Compound & Case & Theory & Remark & Hirshfeld charge on Rh in the product [e] \\
\hline
gas-phase oxidative addition of N$_{2}$H$_{4}$ to RhCl(CO)$_{2}$ to form Rh(NH$_{2}$)$_{2}$Cl(CO)$_{2}$ & - & ωB97X-D3(BJ) & - & 0.44 \\
gas-phase oxidative addition of H$_{2}$O to RhH(CO)$_{3}$ to form RhH$_{2}$(OH)(CO)$_{3}$ & - & ωB97X-D3(BJ) & a species has a lower, rearranged form & 0.29 \\
gas-phase oxidative addition of SiH$_{4}$ to RhH(CO)$_{3}$ to form RhH$_{2}$(SiH$_{3}$)(CO)$_{3}$ & - & ωB97X-D3(BJ) & - & 0.17 \\
gas-phase oxidative addition Rh(MeCp) + HCl → RhH(MeCp)Cl & - & ωB97X-D3(BJ) & - & 0.30 \\
gas-phase oxidative addition of H$_{2}$O to RhCl(CO) to form RhH(OH)Cl(CO) & - & ωB97X-D3(BJ) & - & 0.50 \\
oxidative addition of HI to Rh(acac)(CO) to form RhH(acac)I(CO) in the gas phase & acac: acetylacetonate & ωB97X-D3(BJ) & - & 0.38 \\